Q: What does BEEF-vdW on rescaled rev-vdW-DF2 geometries give for one molybdenum atom incorporated on the tantalum sublattice of TaSi2 at 4.2 Å below the silicon-terminated (10-12) face (remark: the same calculation in rev-vdW-DF2 missed its lab check on pure metals)?
A: The substitution energy (Mo taken from solid Mo, Ta returned to solid Ta) is 0.15 eV.

Task: estimate the PBE0-D3(BJ)//ωB97X-D3(BJ) result for the gas-phase DEA reaction CF3CH2CHF2 + e⁻ → CHF2CH2CF2 + F⁻ (parent molecule: 1,1,1,3,3-pentafluoropropane) (remark: not checked against measurements).
Answer: thermochemical threshold energy at 0 K 2.00 eV